Calculated properties

When HfO2 (monoclinic, P21/c) is measured, the band gap is 5.7 eV. GW (G₀W₀@PBE) gives HfO2 (P42/nmc, #137) a calculated electronic band gap of 6.15 eV.
GW (G₀W₀@PBEsol) predicts that GaAuCl4 (C2/m, #12) (pressurized to 2 GPa) has a calculated electronic band gap of 3.80 eV.
Measurements on RuAs2 (Pnnm) find an optical gap of 0.8 eV (powder, 295 K, approximate, diffuse reflectance). GW (G₀W₀@PBE) predicts that anduoite (RuAs2) has a calculated electronic band gap of 0.81 eV.
LDA gives In3Ag3Mg2 (P-6m2, #187) (+1.2% equibiaxial strain in (0001)) a calculated electronic band gap of 0.00 eV.